Computed values

According to derived from the RPA on formation and cohesion (on r2SCAN's orbitals), monoclinic SnCu$_{2}$S$_{3}$ has a formation energy per S atom by the RPA of -0.88 eV.